Calculations on Ba2Nb5O9 (P4/mmm, No. 123) with WC yield a density of states within about 0.4 eV of the Fermi level of 0.201 states/eV per atom. With HSE, we obtain for a Hf-on-Nb substitution in Nb6RhAu (Pm-3, No. 200) (1-in-24 replacement) a substitution energy of -0.27 eV. With r²SCAN+D3(BJ), we obtain for a neutral I monovacancy (4-fold site) in KYIn2I6 (R3, No. 146) (30-atom host supercell, chemical potentials taken from the elemental phases) (remark: doubtful: it includes the strain energy of another functional's geometry) a defect formation energy of 3.35 eV. Calculations on a (10-10) slab of Zr6GaBi2 (P-62m, No. 189) (13.3 Å thick film) with HSE yield a work function of 3.48 eV. Calculations on a (100) slab of TiRuSi (Pnma, No. 62) (12.1 Å thick film) with HISS yield a density of states within about 0.2 eV of the Fermi level of 0.470 states/eV per atom. With vdW-DF2, we obtain for a (110) thin film of MnFe3PtPd (roughly 8 angstroms thick, using the ordered phase's crystallographic axes) (remark: doubtful) a density of states within about 0.2 eV of the Fermi level of 1.151 states/eV per atom, a spin polarisation near the Fermi level of -29.27 % and a largest spin moment on one atom of 3.115 μB. With r²SCAN, we obtain for Cu4Zn2Sn2Se3STe4 (Cm, No. 8) an energy of formation of -0.36 eV per atom. Calculations on a (11-20) slab of Co3Pt2NiSi3 (P3m1, No. 156) (3.8 Å thick film) with PBEsol+DMFT yield a largest lasting moment of a d shell in the paramagnet of 1.055 μB, a largest instantaneous moment of a d shell of 1.630 μB and a mass enhancement of the quasiparticles of 2.848.